Computed values

r²SCAN+rVV10 run on Sb4Se3 [R-3m] finished: surface energy of the most stable facet and termination = 0.16 J/m2, work function of the most stable termination of the lowest-energy surface = 4.78 eV
r2SCAN meta-GGA run on barium scandium sulfide (BaSc31S32) [Pm, No. 6] finished: surface energy of the most stable facet and termination = 0.93 J/m2
r²SCAN+rVV10 run on BaAc7Sb5Te2Se [Pmmm] finished: surface energy of the most stable facet and termination = 0.82 J/m2, work function of the most stable termination of the lowest-energy surface = 2.76 eV
r2SCAN meta-GGA run on Ti7MoN8 [Fm-3m] finished: surface energy of the most stable facet and termination = 1.37 J/m2, work function of the most stable termination of the lowest-energy surface = 2.84 eV
r2SCAN meta-GGA run on Ba2Sr4Y3W6N18 [Immm, No. 71] finished: surface energy of the most stable facet and termination = 0.49 J/m2, work function of the most stable termination of the lowest-energy surface = 0.91 eV
r²SCAN+rVV10 run on BaPaHfSiN3 [Cmcm, No. 63] finished: surface energy of the most stable facet and termination = 0.64 J/m2
r2SCAN meta-GGA run on rubidium lanthanum telluride (RbLa2Te3) [P-3m1, No. 164] finished: surface energy of the most stable facet and termination = 0.38 J/m2, work function of the most stable termination of the lowest-energy surface = 1.03 eV
DFT (PBEsol) run on Sc3CO2 [C2/c, No. 15] finished: surface energy of the most stable facet and termination = 1.32 J/m2, work function of the most stable termination of the lowest-energy surface = 2.04 eV
r2SCAN meta-GGA run on barium magnesium aluminum silicide (Ba2MgAl5Si2) [P-4m2, No. 115] finished: surface energy of the most stable facet and termination = 0.69 J/m2
r2SCAN meta-GGA run on potassium yttrium germanide (KY4Ge5) [Cmcm, No. 63] finished: surface energy of the most stable facet and termination = 0.10 J/m2
r²SCAN+rVV10 run on barium thorium ruthenium sulfide (BaTh3RuS3) [P4/mmm, No. 123] finished: surface energy of the most stable facet and termination = 0.48 J/m2
r2SCAN meta-GGA run on KSc4As3Te2 [R-3m, No. 166] finished: surface energy of the most stable facet and termination = 0.53 J/m2, work function of the most stable termination of the lowest-energy surface = 1.30 eV
r2SCAN meta-GGA run on strontium zirconium nitride (Sr3Zr4N7) [P21/m, No. 11] finished: surface energy of the most stable facet and termination = 0.84 J/m2, work function of the most stable termination of the lowest-energy surface = 1.71 eV
DFT (PBEsol) run on Sr2NiPdB2N2 [P-4m2, No. 115] finished: surface energy of the most stable facet and termination = 0.56 J/m2, work function of the most stable termination of the lowest-energy surface = 1.51 eV
r2SCAN meta-GGA run on intermetallic EuMg2Au4 [I4/mmm, No. 139] finished: surface energy of the most stable facet and termination = 0.84 J/m2, work function of the most stable termination of the lowest-energy surface = 3.30 eV
r2SCAN meta-GGA run on SrY2Sc2Si2S [P4/nmm, No. 129] finished: surface energy of the most stable facet and termination = 0.44 J/m2, work function of the most stable termination of the lowest-energy surface = 1.75 eV
r2SCAN meta-GGA run on intermetallic Ta10NbPd [P4/mmm, No. 123] finished: surface energy of the most stable facet and termination = 2.01 J/m2
r2SCAN meta-GGA run on BaSc4GeN3 [Cmcm] finished: surface energy of the most stable facet and termination = 0.17 J/m2, work function of the most stable termination of the lowest-energy surface = 2.14 eV
r2SCAN meta-GGA run on Fe6AlB6 [Cmmm], element: Al finished: surface energy of the most stable facet and termination = 2.06 J/m2, work function of the most stable termination of the lowest-energy surface = 4.05 eV, aluminum share of the lowest-energy facet viewed down the surface normal = 89 %
r2SCAN meta-GGA run on lanthanum aluminum boride (La2Al2B9) [I4/mmm, No. 139], element: Al finished: surface energy of the most stable facet and termination = 1.08 J/m2, work function of the most stable termination of the lowest-energy surface = 2.88 eV, aluminum share of the lowest-energy facet viewed down the surface normal = 77 %
r2SCAN meta-GGA run on BaThSc2Ge2N [P4/nmm] finished: surface energy of the most stable facet and termination = 0.20 J/m2, work function of the most stable termination of the lowest-energy surface = 1.85 eV
r2SCAN meta-GGA run on SrCa3LaYHf8Cu3Te6 [I4/mmm, No. 139] finished: surface energy of the most stable facet and termination = 0.29 J/m2, work function of the most stable termination of the lowest-energy surface = 2.68 eV
r2SCAN meta-GGA run on barium lanthanum aluminum nitride (BaLa9Al2N8) [P4mm, No. 99] finished: surface energy of the most stable facet and termination = 0.62 J/m2
r2SCAN meta-GGA run on intermetallic Ba3Sc10Ru8 [P4/mmm, No. 123] finished: surface energy of the most stable facet and termination = 0.29 J/m2, work function of the most stable termination of the lowest-energy surface = 2.30 eV